{"compound": "Au", "space_group": "Fm-3m", "system": "Ta on Au's site at the intrinsic stacking fault on (111)", "method": "r2SCAN", "Q_Bader(Ta), site nearest the fault plane [e]": 1.73, "distance between tantalum and its closest atom, for Ta on the site nearest the fault plane [Å]": 2.87, "Bader charge of Ta far from the fault [e]": 1.72, "shortest interatomic distance to Ta at a site far from the fault [Å]": 2.869, "relaxation volume Ω_rel in the bulk-like region distant from the fault [Å^3]": 0.0}
{"compound": "W(CO)6 adsorbed on AlN(0001), with NH2 on three in four of the top Al atoms and NH3 on the rest", "system": "coverage 1.00 per nm², intact", "method": "r2SCAN+rVV10", "remark": "not checked against measurements; the slab has an unscreened polarization field", "ΔE_ads (negative means binding) [eV]": -0.49}
{"compound": "bixbyite-structure In₂O₃(111) fluorinated to 3.4 F per nm²", "system": "reaction In* + F* + Sn(acac)2(g) → In(acac)* + SnF(acac)(g) at a top In atom (originally bonded to 3 O and 3 F), 1.78 nm² supercell", "method": "ωB97M-V//r2SCAN+rVV10", "remark": "not checked against measurements; a state may be metastable", "ΔE_rxn for the ligand-uptake step [eV]": -0.57}
{"compound": "pyridine adsorbed on Si(100)-(2×1), with one H on each dimer atom", "system": "adsorbed as the whole molecule, 0.85 per square nanometre", "method": "r2SCAN+rVV10", "total Bader charge summed over the adsorbate atoms, net of nuclear charge [e]": 0.01, "VL shift upon adsorption [eV]": -0.80}
{"compound": "Ru(0001) with one hcp-bound O atom per four top-layer Ru atoms (2×2 periodicity)", "system": "S atom (bonded to H and C, and to Ru of the surface; donating an H bond to O) of intact adsorbed BuSH, θ = 0.99 nm⁻²", "method": "RPBE ΔSCF on r2SCAN+rVV10 geometries", "remark": "its lab check passed, but had no case like this", "S 2p3/2 core-electron binding energy (CEBE) from EF on a scale anchored to one measured line [eV]": 163.34}
{"compound": "single adatom of Ru on Ta(110) with one quarter of its top-layer sites taken by Si", "method": "r2SCAN+rVV10", "remark": "not checked against measurements; a lower route may have been missed; the added element's arrangement is assumed", "adatom migration barrier for hopping in the most favorable direction [eV]": 1.562}
{"compound": "CCHCH₂CHCCH₂CH₂CHO* → CCHCH₂CHCCH₂CH₂CO* + H* on Ir(111)", "method": "RPBE//rev-vdW-DF2", "remark": "not checked against measurements", "energy of reaction with all species adsorbed separately [eV]": -0.88}
{"compound": "superlattice built from repeated rutile TiO₂/SnO₂ (110) bilayers", "system": "3/1 cation-layer sequence, zero stress, sp. gr. P1", "method": "r2SCAN+rVV10", "remark": "not checked against measurements; the rutile cell can't hold a distortion that may lower it", "effective coordination number (ECoN) of Sn": 6, "largest deviation of Sn from its ideal lattice site [Å]": 0.00, "largest deviation of O from its ideal lattice site [Å]": 0.09}
{"compound": "AlCl₃ on the bare InAs(110) surface", "system": "adsorbed as the whole molecule, 0.64 per square nanometre", "method": "r2SCAN+rVV10", "surface deformation energy [eV]": 0.41, "E(adsorbate in adsorbed geometry) − E(relaxed free adsorbate) [eV]": 1.05, "adsorbate-surface interaction energy relative to the deformed fragments [eV]": -3.59, "non-local van der Waals contribution to the adsorption energy [eV]": -0.34, "adsorption ΔZPE [eV]": 0.02, "maximum adsorbate vibrational wavenumber (harmonic approximation) [1/cm]": 534}
{"compound": "α-cristobalite SiO2(101) with 4.9 single silanols per nm²", "system": "Si atom (in Cl5Si2; bonded to 2 Cl and Si, and to O of the surface) of the adsorbed product of the step O-H* + Si2Cl6 → O-Si(SiCl3)Cl2* + HCl (SiCl3 = trichlorosilyl), coverage 0.61 per nm²", "method": "r2SCAN ΔSCF on r2SCAN+rVV10 geometries", "remark": "its lab check passed, but had no case like this; the product may have lower forms", "Si 2p3/2 core-level binding energy (CLBE, from the surface's pre-adsorption vacuum level, aligned to one measured peak) [eV]": 108.66, "Si 2p3/2 binding energy shift relative to the substrate peak [eV]": 0.01, "Si 2p3/2 XPS shift due to initial-state effects, measured from the substrate's own peak [eV]": 0.70, "final-state contribution to the Si 2p3/2 core-level shift relative to the substrate peak [eV]": -0.69}
{"compound": "dissociative ionization of gaseous Mo(CO)₃(NH₃) to Mo(CO)₃⁺ + NH₃ + 2e⁻ by electron impact", "method": "r2SCAN-D4//ωB97X-D3(BJ)", "remark": "not checked against measurements", "thermochemical reaction threshold ΔE(0 K) [eV]": 9.49}
{"compound": "β-gallium(III) oxide", "system": "point defect Nb(Ga), q = +2 defects on Ga(oct) sites at 1E20/cm³, excl. free-carrier scattering", "method": "PBEsol (partly with r2SCAN force constants) + T-matrix and Boltzmann transport", "remark": "the same calculation in r2SCAN missed its lab check on dopants that give free carriers; the defect's scattering is probably a little low; the longest shear waves are probably too slow", "mean phonon-defect scattering rate τ⁻¹ at a frequency of 1 THz [ns⁻¹]": 0.86}
{"compound": "non-crystalline In–Ga–Zn oxide with [In]:[Ga]:[Zn] = 2:1:1", "system": "O atom (of a hydroxyl; neighbours Ga at 1.87 Å (which has 4 O), In at 2.15 Å (4 O); H at 1.007 Å; 1.01 Å from the defect) at an O vacancy holding two H (charge +2; as one H on metal and a hydroxyl; the missing O was bonded to 1 In, 1 Ga and 2 Zn; nearest metals In at 1.8 Å, Zn at 2.0 Å, Zn at 2.2 Å, Ga at 2.4 Å and Zn at 3.6 Å)", "method": "r2SCAN ΔSCF", "remark": "a learned potential made the glass; without the cell's charged background, about 0.2 eV higher per unit of positive charge", "O 1s core-level binding energy shift relative to the O average in the defect-free film [eV]": 2.04}
{"compound": "Zn₀.₆₇Mg₀.₃₃O (wurtzite), Be content 16.7% of cation sites", "system": "zero stress, single Zn₂₄Mg₁₆Be₈O₄₈ SQS, lowest-energy unconstrained switching path found, 48 f.u. reversed", "method": "r2SCAN", "remark": "not checked against measurements", "ΔEsw (switching barrier) [meV per formula unit]": 42.1}
{"compound": "(Al, Mo) co-doped anatase TiO₂ (2 Al_Ti + 1 Mo_Ti in 8 f.u.)", "system": "lowest-energy configuration in the search, zero-stress geometry, symmetry Cm", "method": "r2SCAN+rVV10", "remark": "not checked against measurements", "average distance from Ti to its bonded neighbors [Å]": 1.937, "effective coordination number (ECoN) of Ti": 5.8, "average distance from Al to its bonded neighbors [Å]": 1.902, "effective coordination number (ECoN) of Al": 5.9, "average distance from Mo to its bonded neighbors [Å]": 1.903, "effective coordination number (ECoN) of Mo": 5.9}
{"compound": "HNMe2 adsorbed on bare cubic TaN(100), distorted", "system": "coverage 0.65 per nm², intact", "method": "vdW-DF2", "remark": "the thin slab distorts; the surface is metastable, as it has a lower form", "minimum N-Ta distance between adsorbate N and surface Ta [Å]": 2.43}
{"compound": "a-InGaZnO₄ (cooling rate 270 K/ps)", "system": "O atom (bonded to 1 Ga and 3 Zn; 3.56 Å from the defect) at interstitial H (charge +1; as a hydroxyl; nearest metals In at 2.7 Å, Zn at 2.8 Å, In at 2.8 Å, In at 3.1 Å and In at 3.1 Å)", "method": "HSE06 on r2SCAN geometries", "remark": "such values missed their lab check; a learned potential made the glass; includes a lasting rearrangement of the glass; the sign means little, as η is near 1", "¹⁷O C_Q [MHz]": 2.31}
{"compound": "gaseous InHF", "system": "name: fluorohydridoindium", "method": "binary-encounter-Bethe (BEB) theory on Hartree-Fock orbitals with an ωB97M-V threshold", "remark": "not checked against measurements", "σ_max (total electron-impact ionization) [Å²]": 5.29, "peak position of the electron-impact ionization cross section [eV]": 91}
{"compound": "gas-phase reaction InH2(iPr) → InH3 + propene", "method": "PBE0-D3(BJ)", "remark": "not checked against measurements", "ΔH_298K for the reaction [kJ mol⁻¹]": 89.9, "reaction entropy change at 298 K, 1 bar [J/(mol K)]": 137}
{"compound": "2D MoS₂ (one monolayer thick) after uptake of 11.5 O atoms per nm²", "system": "1.40 nm² supercell", "method": "HSE06//r2SCAN+rVV10", "remark": "a rebuilt layer, which a real surface needn't reach", "E_vac(modified) − E_vac(unmodified), each relative to the potential deep in the slab [eV]": 1.65}
{"compound": "B2 RuAl", "space_group": "Pm-3m", "system": "Ni on Ru's site", "method": "RPBE", "remark": "not checked against measurements", "elastic dipole P, with Pij = P δij (positive for expansion of the host) [eV]": -2.9}
{"compound": "gas-phase dissociative ionization e⁻ + AlMe2(NEt2) → AlMe(NEt2)⁺ + CH3 + 2 e⁻", "method": "PBE0-D3(BJ)//ωB97X-D3(BJ)", "remark": "not checked against measurements", "thermochemical reaction threshold ΔE(0 K) [eV]": 9.17}
{"compound": "gas-phase dissociative ionization e⁻ + InF3(NHMe2) → InF2(NHMe2) + F⁺ + 2 e⁻", "method": "r2SCAN-D4//ωB97X-D3(BJ)", "remark": "not checked against measurements", "thermochemical reaction threshold ΔE(0 K) [eV]": 22.26}
{"compound": "gaseous ZrF3(OH)⁺", "system": "doublet, cation of: trifluoro(hydroxo)zirconium", "method": "ωB97X-D3(BJ)", "Hirshfeld charge q(Zr) [e]": 1.25, "Hirshfeld partial charge on each fluorine atom [e]": -0.20, "Hirshfeld charge on the OH ligand [e]": 0.35, "spin population (Hirshfeld) of the zirconium atom": 0.03, "Hirshfeld spin density on each fluorine atom": 0.00, "unpaired spin population on the hydroxyl ligand from Hirshfeld analysis": 0.96}
{"compound": "gas-phase dissociative ionization e⁻ + GaMe2(PH3) → GaMe(PH3)⁺ + CH3 + 2 e⁻", "method": "r2SCAN-D4//ωB97X-D3(BJ)", "remark": "not checked against measurements", "thermochemical reaction threshold ΔE(0 K) [eV]": 8.43}
{"compound": "layer-ordered wurtzite AlN with all dopants in every second basal plane (Mg on 12.5% and Hf on 12.5% of all cation sites)", "system": "no external stress, supercell composition Al₃₆Mg₆Hf₆N₄₈", "method": "HSE06", "remark": "not checked against measurements", "unit-cell edge length a [Å]": 3.198, "c [Å]": 5.054}
{"compound": "phosphosilicate glass (PSG) with P:Si = 1:8 (Si₃₂P₄O₇₄ model)", "system": "reaction P-O + H2 → P-H + H-O of one molecule with one P-O bond, at the top of the reaction barrier for one typical 1.59 Å bond, first shell of attacked P: 4 O, of departing O: 2 P, starting angle at O 133°", "method": "r2SCAN+rVV10", "remark": "the glass is a bond-switching model; the highest of 2 saddles; the H passes by way of another atom; a higher saddle may lie on the way", "Bader effective charge of the P being attacked [e]": 3.68, "atoms-in-molecules (AIM) net charge of the leaving oxygen [e]": -1.56, "partial charge (Bader) on the attacking H of the molecule [e]": -0.43, "Bader charge on the transferred H atom [e]": 0.47}
{"compound": "orthorhombic platinum silicide", "space_group": "Pnma", "system": "free-standing (010) nanofilm (thickness 0.72 nm), [001] transport, 4 ML slab, 300 K", "method": "PBEsol on rescaled r2SCAN geometries", "remark": "not checked against measurements", "ballistic conductance per unit width [G₀/nm]": 3.74, "ballistic conductance per unit cross-sectional area [×10¹⁵ S/m²]": 0.403, "ratio of ballistic conductance per cross-sectional area to that of the bulk": 1.01, "electrical conductivity normalized to the bulk value for the same constant relaxation time": 0.546}
{"compound": "(La, Ta) co-doped anatase TiO₂ (1 La_Ti + 1 Ta_Ti in 16 f.u.)", "system": "energetically preferred among sampled configurations, mechanically free, C2 structure, axes a ≤ b of the anatase parent cell", "method": "PBEsol on r2SCAN+rVV10 geometries", "remark": "not checked against measurements", "a-axis Born effective charge averaged over the La atoms [e]": 4.40, "site-averaged b-axis Born effective charge of lanthanum [e]": 4.40, "average c-axis Born charge of lanthanum [e]": 4.93, "a-axis Born effective charge averaged over the O atoms [e]": -3.05, "site-averaged b-axis Born effective charge of oxygen [e]": -3.05, "average c-axis Born charge of oxygen [e]": -2.66}
{"compound": "wurtzite GaN with compensating vacancies on 2.08% of the cation sites and compensating vacancies on 2.08% of the N sites", "system": "stress-free, Ga47N47 cell", "method": "HSE06", "remark": "not checked against measurements", "stiffened longitudinal acoustic velocity along c [km/s]": 7.88}
{"compound": "the reaction Al(CH3CH(CH2)CH3)I* → Al(CH3CH(CH2)CH3)* + I* on Al-terminated θ-CuAl2(001)", "method": "harmonic transition-state theory on optB88-vdW//rev-vdW-DF2", "remark": "the same calculation in rev-vdW-DF2 missed its lab check on barriers", "log₁₀ of the forward rate constant kf (s⁻¹) at 200 °C": 9.7, "log₁₀ of the forward rate constant kf (s⁻¹) at 300 °C": 10.3, "log₁₀ of the forward rate constant kf (s⁻¹) at 400 °C": 10.6, "log10 of the reverse reaction rate per site in s⁻¹ at unit coverages and 300 °C": 12.7}
{"compound": "Al₀.₆₇Sc₀.₃₃N (wurtzite), Y content 16.7% of cation sites", "system": "(0001) film, -1% epitaxial strain, one Al₂₄Sc₁₆Y₈N₄₈ SQS supercell", "method": "PBEsol", "remark": "the same calculation in r2SCAN+rVV10 missed its lab check", "squared thickness-mode coupling factor k_t² [%]": 26.2}